DFT results

## Rh7Au2 [P-31m]
PBEsol results
lowest q = 0 optical phonon frequency ν_opt (minus sign if imaginary): 82.40 cm⁻¹

## AsIn2P5Sb2 [I-4m2, No. 119]
PET-OMat-S (machine-learned potential) results
remark: doubtful: it relaxed to a cell whose proportions differ from the given one's by over 8%
lowest q = 0 optical phonon frequency ν_opt (minus sign if imaginary): 21.91 cm⁻¹

## NpS [Fm-3m], +2.4% biaxial strain in the (001) plane, other dimensions held
SevenNet-0 (machine-learned potential) results
lowest q = 0 optical phonon frequency ν_opt (minus sign if imaginary): 182.6 cm⁻¹

## BeZrIrAl [F-43m]
PBEsol results
lowest q = 0 optical phonon frequency ν_opt (minus sign if imaginary): 165.4 cm⁻¹
birefringence Δn (ne − no): 0.000

## Mg3TiZr2 [P4/mmm, No. 123]
SevenNet-l3i5 (machine-learned potential) results
remark: doubtful: it relaxed to a cell whose proportions differ from the given one's by over 8%
lowest q = 0 optical phonon frequency ν_opt (minus sign if imaginary): 97.86 cm⁻¹

## NbRu3Ti2 [Amm2, No. 38]
PET-OMat-S (machine-learned potential) results
lowest q = 0 optical phonon frequency ν_opt (minus sign if imaginary): 48.04 cm⁻¹

## Cu2RhI6 [R-3]
r2SCAN+D3(BJ) results
lowest q = 0 optical phonon frequency ν_opt (minus sign if imaginary): 38.47 cm⁻¹

## Cd2GeSe4 [I-4, No. 82]
MACE-MPA-0 (machine-learned potential) results
lowest q = 0 optical phonon frequency ν_opt (minus sign if imaginary): 51.24 cm⁻¹

## InMg4Pd3 [P4/mmm, No. 123]
PET-MAD-S 1.6 (machine-learned potential) results
lowest q = 0 optical phonon frequency ν_opt (minus sign if imaginary): 69.23 cm⁻¹

## Ir2TiVY [I-4m2, No. 119]
HSE03 results
lowest q = 0 optical phonon frequency ν_opt (minus sign if imaginary): 116.4 cm⁻¹

## Bi3CoLa2Rh4 [P-4m2, No. 115]
MACE-MPA-0 (machine-learned potential) results
lowest q = 0 optical phonon frequency ν_opt (minus sign if imaginary): 34.58 cm⁻¹

## Ag2Tl [Cmcm, No. 63]
PET-OMAD-S (machine-learned potential) results
lowest q = 0 optical phonon frequency ν_opt (minus sign if imaginary): 53.55 cm⁻¹

## CaO3Zn2 [P3m1, No. 156]
PBEsol results
lowest q = 0 optical phonon frequency ν_opt (minus sign if imaginary): 53.67 cm⁻¹

## AuCu3-type Pt3Y
PET-OMAD-S (machine-learned potential) results
lowest q = 0 optical phonon frequency ν_opt (minus sign if imaginary): 121.9 cm⁻¹

## HfV5Cr2 [I4/mmm]
SevenNet-l3i5 (machine-learned potential) results
lowest q = 0 optical phonon frequency ν_opt (minus sign if imaginary): 24.39 cm⁻¹

## Cl6GaW [F-43m, No. 216]
PET-MAD-S 1.6 (machine-learned potential) results
lowest q = 0 optical phonon frequency ν_opt (minus sign if imaginary): -67.26 cm⁻¹

## IrSe4Sn [P2/m, No. 10]
HSE06+D3(BJ) results
lowest q = 0 optical phonon frequency ν_opt (minus sign if imaginary): 91.85 cm⁻¹

## C8H12O4 [P-1, No. 2], at a pressure of 4 GPa
rVV10 results
lowest q = 0 optical phonon frequency ν_opt (minus sign if imaginary): 100.1 cm⁻¹

## AuZn5 [Amm2, No. 38]
PET-MAD-S 1.6 (machine-learned potential) results
lowest q = 0 optical phonon frequency ν_opt (minus sign if imaginary): 52.05 cm⁻¹

## Ca2Ge3Pd4Sc [P-4m2, No. 115]
PBEsol results
lowest q = 0 optical phonon frequency ν_opt (minus sign if imaginary): 51.72 cm⁻¹

## AgF6S16Sb [C2/c, No. 15], at a pressure of 0.5 GPa
rVV10 results
lowest q = 0 optical phonon frequency ν_opt (minus sign if imaginary): 24.45 cm⁻¹

## KNi2Te2 [I4/mmm, No. 139]
PBEsol results
lowest q = 0 optical phonon frequency ν_opt (minus sign if imaginary): 35.97 cm⁻¹

## AgCu4Ir3 [Pmm2, No. 25]
SevenNet-l3i5 (machine-learned potential) results
lowest q = 0 optical phonon frequency ν_opt (minus sign if imaginary): 64.97 cm⁻¹

## Ba2WInO6 [Fm-3m]
PBEsol results
lowest q = 0 optical phonon frequency ν_opt (minus sign if imaginary): 66.49 cm⁻¹